Calculated properties

Si1−xGex (x = 0.46875)/Si heterostructure, pseudomorphic on Si0.75Ge0.25(110) by HSE06 + SOC => CBO (Si relative to Si0.53125Ge0.46875) -0.213 eV, VBO (Si0.53125Ge0.46875 relative to Si) 0.384 eV, calculated Eg(Si0.53125Ge0.46875) 0.882 eV, calculated Eg(Si) 1.052 eV
NaTaO3/La0.5Y0.5GaO3 on SrTiO3(001) by a dielectric-dependent hybrid + SOC (remark: this method failed a lab check: barrier for electrons) => CBO (La0.5Y0.5GaO3 relative to NaTaO3) 1.622 eV
In0.3125Al0.625Ga0.0625As0.0625P0.9375/GaAs heterostructure, pseudomorphic on GaAs(001) by HSE06 + SOC => CBO (GaAs relative to In0.3125Al0.625Ga0.0625As0.0625P0.9375) -0.050 eV, VBO (In0.3125Al0.625Ga0.0625As0.0625P0.9375 relative to GaAs) -0.737 eV, calculated Eg(In0.3125Al0.625Ga0.0625As0.0625P0.9375) 2.091 eV, calculated Eg(GaAs) 1.304 eV
AlxGa1−xAs (x = 0.0625)/In0.1875Ga0.8125As0.75P0.25 heterostructure, pseudomorphic on GaAs(110) by HSE06 + SOC => CBO (In0.1875Ga0.8125As0.75P0.25 relative to Al0.0625Ga0.9375As) -0.064 eV, VBO (Al0.0625Ga0.9375As relative to In0.1875Ga0.8125As0.75P0.25) 0.017 eV, calculated Eg(Al0.0625Ga0.9375As) 1.377 eV, calculated Eg(In0.1875Ga0.8125As0.75P0.25) 1.330 eV